r²SCAN+rVV10 predicts that triclinic C13H14AgClN2O4S2 [#2] has a formation energy per atom of -0.05 eV atom⁻¹.
r²SCAN+rVV10 predicts that monoclinic Lu2O2ICl [#12] has a formation energy per atom of -3.18 eV atom⁻¹.
r²SCAN+U gives HgCr2(P2O7)2 [P-1] a formation energy per atom of -2.31 eV atom⁻¹.
r²SCAN+U predicts that triclinic Fr3Pu2Cl8 (francium plutonium chloride) [#2] has a formation energy per atom of -2.32 eV atom⁻¹.
r²SCAN predicts that monoclinic SrCuMnSe3 (strontium copper manganese selenide) [#11] has a formation energy per atom of -1.11 eV atom⁻¹.
r²SCAN predicts that orthorhombic Sc7Pd2Te2 (scandium palladium telluride) [#44] has a formation energy per atom of -0.85 eV atom⁻¹.
r²SCAN predicts that Zr4PS5 [C2/m] has a formation energy per atom of -1.76 eV atom⁻¹.
r²SCAN predicts that cubic Y-Sc-Ni compound YScNi2 [#225] has a formation energy per atom of -0.35 eV atom⁻¹.